DFT results

- trigonal YAlTeO6 (P-31c, No. 163), electron carriers: HSE06 + SOC Seebeck coefficient at room temperature and a carrier concentration of 1e+18 cm⁻³ -418 μV/K, Seebeck coefficient at room temperature and a carrier concentration of 1e+19 cm⁻³ -226 μV/K, Seebeck coefficient at room temperature and a carrier concentration of 1e+20 cm⁻³ -78 μV/K, Seebeck coefficient at room temperature and a carrier concentration of 1e+21 cm⁻³ -56 μV/K